DFT results

LaZnSbO (P4/nmm), Li on Zn's site / DD-RSH-CAM / trap level Et − Ev (0/-) 0.01 eV / trap depth Ec − Et (0/-) 0.78 eV